Computed values

| compound | space group | method | density [g/cm³] | energy above competing phases [meV/atom] | cohesive energy [eV/atom] | states at Fermi level [per eV per atom] |
|---|---|---|---|---|---|---|
| LaMoGa | Pmma | r2SCAN | 7.04 | 41 | 4.55 | 0.54 |